Computed values

Q: What does r²SCAN give for F$_{\mathrm{i}}$ migration in hexagonal niobium diboride in P6/mmm (F in 2-fold B coordination at the rate-determining saddle point for three-dimensional diffusion) (remark: the real crystal is probably full of vacancies, unlike this ideal one)?
A: The q$_{Bader}$(F) is -1.04 e and the Bader atomic volume of fluorine is 7.6 Å^3.

Q: What does r2SCAN on r2SCAN+rVV10 geometries give for an F atom (bonded to 2 Hf of the surface) of reacted F2 (split into 2 × F (on Hf)) on fluorinated monoclinic HfO2(001), with 7.6 bridging F per nm² (coverage 0.95 per nm²) (remark: one of several forms of this termination; the surface is metastable, as it has a lower form; other products may be lower)?
A: The Bader atomic charge q(F) in the electronic ground state is -0.73 e, the final-state Bader charge of F, including the core-hole charge is 0.01 e and the change in adsorbate Bader electron population from the ground state to the core-hole state (overestimates electron transfer) is 0.26.

Task: estimate the r2SCAN on r2SCAN+rVV10 geometries result for an F atom (bonded to W) of intact adsorbed WF6 on adsorbate-free Co (0001) facet (areal coverage of 1.19 per square nanometer) (remark: partly dissociated, with a bond stretched by over 18%).
Answer: Bader atomic charge q(F) in the electronic ground state -0.57 e, final-state Bader charge of F, including the core-hole charge 0.03 e and change in adsorbate Bader electron population from the ground state to the core-hole state (overestimates electron transfer) 0.91

Task: estimate the r2SCAN on r2SCAN+rVV10 geometries result for a surface F atom (bonded to Si, and to Ta of the adsorbate; 0.5 Å below the adsorbate-free surface's top heavy atom) beside intact adsorbed TaCl5 on α-cristobalite-type SiO$_2$(101) with a surface fluorine concentration of 4.9 × 10¹⁸ atoms m⁻² (areal coverage of 0.61 per square nanometer).
Answer: Bader atomic charge q(F) in the electronic ground state -0.86 e and final-state Bader charge of F, including the core-hole charge -0.06 e

Q: What does r²SCAN give for F on O's site next to Y on Ge's site in alpha-quartz GeO2 in P3121 (charge -2, atom: F with 1 Ge at 1.97 Å, 1 Y at 2.23 Å and 3 O at 2.44 to 2.51 Å, part of the defect)?
A: The ground-state q$_{Bader}$(F) is -0.81 e.

Task: estimate the r²SCAN result for one F atom captured by the Ru monovacancy in cubic TiRu in Pm$\bar{3}$m (fluorine with 1 Ru and 4 Ti in its coordination shell).
Answer: q$_{Bader}$(F) -0.82 e and Bader atomic volume of fluorine 9.3 Å^3

Task: estimate the r²SCAN result for interstitial F in VSi2 in P6222 (most stable site, F next to 1 Si and 2 V).
Answer: q$_{Bader}$(F) -0.97 e and Bader atomic volume of fluorine 7.9 Å^3

Q: What does r2SCAN on r2SCAN+rVV10 geometries give for an F atom (bonded to N; one of 3 alike) of intact adsorbed NF3 on bare β-Si$_3$N$_4$ (0001) surface (areal coverage of 0.67 per square nanometer) (remark: the surface is metastable, as it has a lower form; at best metastable, as a reacted form is lower; less sure, as electrons probably drifted into a level that the hole pulls down)?
A: The final-state Bader charge of F, including the core-hole charge is 0.21 e and the change in adsorbate Bader electron population from the ground state to the core-hole state (overestimates electron transfer) is 0.49.

Task: estimate the r2SCAN on r2SCAN+rVV10 geometries result for an F atom (bonded to Ga of the surface; one of 2 alike) of reacted SF6 (split into F3S (with no bond to the surface) and 3 × F (on Ga)) on bare GaAs(110) surface (areal coverage of 0.74 per square nanometer) (remark: other products may be lower).
Answer: Bader atomic charge q(F) in the electronic ground state -0.71 e, final-state Bader charge of F, including the core-hole charge -0.03 e, change in adsorbate Bader electron population from the ground state to the core-hole state (overestimates electron transfer) 0.23 and range of initial-state F 1s core-level shifts among like atoms (max − min) 0.06 eV

Task: estimate the r2SCAN on r2SCAN+rVV10 geometries result for an F atom (bonded to Si, and to Ga of the surface; F-Si 1.76 Å, F-surface Ga 2.04 Å) of intact adsorbed SiF4 on bare GaN(10-10) (coverage 1.01 per nm²) (remark: partly dissociated, with a bond stretched by over 18%).
Answer: Bader atomic charge q(F) in the electronic ground state -0.84 e, final-state Bader charge of F, including the core-hole charge -0.06 e and change in adsorbate Bader electron population from the ground state to the core-hole state (overestimates electron transfer) 0.19

Task: estimate the r2SCAN on r2SCAN+rVV10 geometries result for an F atom (bonded to Si of the surface) of reacted XeF2 (split into Xe (with no bond to the surface), F (on Ge and Si) and F (on Si)) on dimerized (100) surface of Si$_{0.5}$Ge$_{0.5}$ with (2×1) periodicity and one chlorine atom adsorbed on each dimer atom (areal coverage of 0.82 per square nanometer) (remark: one random arrangement of the alloy; other products may be lower).
Answer: Bader atomic charge q(F) in the electronic ground state -0.86 e, final-state Bader charge of F, including the core-hole charge -0.07 e and change in adsorbate Bader electron population from the ground state to the core-hole state (overestimates electron transfer) 0.20

Task: estimate the r²SCAN result for the F interstitial in hexagonal molybdenum monocarbide in P$\bar{6}$m2 (F at its preferred site, with 3 Mo and 6 C in its coordination shell).
Answer: q$_{Bader}$(F) -0.70 e and Bader atomic volume of fluorine 6.3 Å^3

Q: What does r²SCAN give for the F-O pair (F$_{\mathrm{i}}$–O$_{\mathrm{F}}$) in fluorite calcium difluoride (charge 0, atom: F with 1 O at 1.48 Å and 3 Ca at 2.46 to 2.47 Å, part of the defect) (remark: the ground state's spin is unsure)?
A: The ground-state q$_{Bader}$(F) is -0.32 e and the defect-induced change in the Bader charge on fluorine is 0.53 e.

Task: estimate the r2SCAN on r2SCAN+rVV10 geometries result for an F atom (bonded to W, and to Zr of the surface; one of 3 alike) of intact adsorbed WF6 on hydroxylated monoclinic ZrO2(-111), with 4.5 bridging OH per nm² (coverage 0.75 per nm²) (remark: a bond of the surface opens).
Answer: Bader atomic charge q(F) in the electronic ground state -0.71 e, final-state Bader charge of F, including the core-hole charge -0.02 e, change in adsorbate Bader electron population from the ground state to the core-hole state (overestimates electron transfer) 0.22 and range of initial-state F 1s core-level shifts among like atoms (max − min) 0.46 eV

Task: estimate the r2SCAN on r2SCAN+rVV10 geometries result for a surface F atom (bonded to 3 Zn; 3.0 Å below the adsorbate-free surface's top heavy atom) beside reacted HF (split into F (on Zn) and H (on O)) on fluorinated wurtzite ZnO(10$\bar{1}$0) with 11.9 F per nm² (areal coverage of 0.75 per square nanometer) (remark: the surface is metastable, as it has a lower form; other products may be lower).
Answer: Bader atomic charge q(F) in the electronic ground state -0.79 e and final-state Bader charge of F, including the core-hole charge -0.07 e

Q: What does r²SCAN give for an added F atom (bonded to 1 Ti at 2.03 Å and 2 Hf at 2.10 to 2.24 Å; 1.7 Å into the amorphous HfO2 from the electrode's outer plane) at interstitial F (1.7 Å into the amorphous HfO2 from the electrode's outer plane) in a stack of amorphous HfO$_2$ layer between (001)-oriented TiN electrodes (remark: one small model of the interface; the stack has a lower, rebuilt form; includes a wider rearrangement of the stack; atoms move off their sites)?
A: The net atomic charge of F from Bader analysis of the ground state is -0.79 e and the electron gain on the core-hole atom in bands within about 1 eV of the Fermi level is 0.00.